1. rhombohedral Ca2BiSbO6 [R3], Pb-for-Bi substitution (Pb_{Bi}), 1 of 4 replaced: GGA-PBEsol calculated maximum bandgap in the neighbourhood of the Fermi energy 1.676 eV, calculated HOMO-LUMO gap 0.102 eV
2. tausonite (SrTiO3), Lu-for-Sr substitution (Lu_{Sr}), 1 of 8 replaced: GGA-PBEsol calculated maximum bandgap in the neighbourhood of the Fermi energy 2.049 eV, calculated HOMO-LUMO gap 0.000 eV; vs experiment: undoped SrTiO3 (Pm-3m): band gap = 3.2 eV (298 K)